Relaxed structures from a DFT study of the reaction H2O(g) + C2H5* → OH* + C2H6(g) (exchange with a surface group; the molecule's H atom bonds to the surface group's C atom, and the rest of the molecule stays on the surface) at a surface Al atom on otherwise clean AlN(10-10)

They can include metastable forms and reference structures, such as a clean host or a free molecule. Learned potentials proposed many of the starting structures, and made any amorphous part.

A slab (Al48H18N48O), relaxed in r2SCAN+rVV10 with the first 48 atoms held:
115
Lattice="12.4152 0 0 0 9.9456 0 0 0 25" pbc="T T F"
H 0 4.48 6
H 3.104 4.48 6
H 6.208 4.48 6
H 9.311 4.48 6
H 0 9.453 6
H 3.104 9.453 6
H 6.208 9.453 6
H 9.311 9.453 6
H 0 2.213 6.542
H 3.104 2.213 6.542
H 6.208 2.213 6.542
H 9.311 2.213 6.542
H 0 7.186 6.542
H 3.104 7.186 6.542
H 6.208 7.186 6.542
H 9.311 7.186 6.542
Al 0 0 7.501
Al 3.104 0 7.501
Al 6.208 0 7.501
Al 9.311 0 7.501
N 0 1.898 7.501
N 3.104 1.898 7.501
N 6.208 1.898 7.501
N 9.311 1.898 7.501
Al 0 4.973 7.501
Al 3.104 4.973 7.501
Al 6.208 4.973 7.501
Al 9.311 4.973 7.501
N 0 6.871 7.501
N 3.104 6.871 7.501
N 6.208 6.871 7.501
N 9.311 6.871 7.501
Al 1.552 2.486 8.397
Al 4.656 2.486 8.397
Al 7.76 2.486 8.397
Al 10.863 2.486 8.397
N 1.552 4.385 8.397
N 4.656 4.385 8.397
N 7.76 4.385 8.397
N 10.863 4.385 8.397
Al 1.552 7.459 8.397
Al 4.656 7.459 8.397
Al 7.76 7.459 8.397
Al 10.863 7.459 8.397
N 1.552 9.357 8.397
N 4.656 9.357 8.397
N 7.76 9.357 8.397
N 10.863 9.357 8.397
N 1.563 1.886 10.202
N 4.646 1.874 10.152
N 7.772 1.874 10.15
N 10.85 1.883 10.202
Al 1.553 4.928 10.202
Al 4.65 4.944 10.181
Al 7.77 4.935 10.191
Al 10.858 4.928 10.207
N 1.555 6.844 10.184
N 4.645 6.847 10.174
N 7.766 6.841 10.175
N 10.863 6.845 10.182
Al 1.55 9.92 10.201
Al 4.658 9.916 10.187
Al 7.765 9.916 10.188
Al 10.858 9.918 10.204
Al 6.213 2.486 10.99
Al 6.21 7.442 11.023
Al 3.102 7.464 11.043
Al 12.412 7.454 11.049
Al 3.139 2.467 11.092
Al 9.274 2.472 11.108
Al 12.41 2.481 11.065
N 0.005 4.367 11.101
N 3.122 4.361 11.109
N 6.194 4.38 11.064
N 9.305 4.359 11.099
Al 9.312 7.457 11.054
N 0 9.341 11.093
N 3.107 9.349 11.097
N 6.208 9.309 11.05
N 9.307 9.346 11.101
N 6.223 1.838 12.681
N 12.412 1.86 12.909
Al 3.078 4.918 12.93
Al 6.26 4.923 12.885
N 0.004 6.824 12.888
N 3.121 6.823 12.899
N 6.19 6.82 12.871
N 9.302 6.812 12.883
Al 6.23 9.919 12.876
N 3.166 1.883 12.959
N 9.239 1.87 12.975
Al 9.285 4.895 12.976
Al 12.409 4.92 12.975
Al 3.106 9.931 12.965
Al 9.295 9.917 12.987
Al 12.409 9.901 12.97
Al 1.569 2.587 13.545
Al 1.554 7.573 13.524
Al 4.666 7.631 13.483
Al 7.752 7.558 13.521
Al 10.854 7.558 13.524
Al 10.83 2.587 13.554
Al 4.832 2.398 13.744
Al 7.585 2.539 13.742
N 1.561 4.345 13.749
N 4.674 4.296 13.74
N 7.729 4.334 13.735
N 10.857 4.342 13.74
N 1.559 9.321 13.728
N 7.735 9.307 13.728
N 10.856 9.307 13.732
N 4.68 9.372 13.718
H 4.748 4.586 14.717
O 6.063 2.229 15.165
H 6.084 1.375 15.611
